Calculated properties

formula & case & method & remark & C_Q(⁷¹Ga) [MHz] \\
\hline
amorphous form of InGaZnO₄ & Ga atom (bonded to 5 O at 1.84 to 2.08 Å), quenched, defect-free, sample ID 6 & HSE06 on r2SCAN geometries & such values missed their lab check; a learned potential made the glass & 14.4 \\